SnTi$_{3}$ [Pm-3m], (001) in-plane biaxial strain of -0.8% | r2SCAN+SOC | average volume per atom: 17.9 A^3/atom
InCuSi$_{2}$O$_{6}$ [R3], (0001) in-plane biaxial strain of +0.5% | HSE06 hybrid DFT | average volume per atom: 9.8 A^3/atom
Cu2GaAlS4 [I-4] | r2SCAN meta-GGA | average volume per atom: 18.5 A^3/atom
In$_{5}$As$_{2}$P$_{2}$Sb [P1], P1 ordering, 67% unlike pairs | GGA-PBEsol | average volume per atom: 28.0 A^3/atom